Simulation summary

- aqueous [FeI(H2O)5]²⁺, octahedral, sextet: ωB97M-V/SMD//B3LYP-D4 with no outer waters Wiberg bond index (WBI) between Fe and I 0.74, minimum iron–water Wiberg bond index 0.16, highest WBI among the Fe–H2O bonds 0.24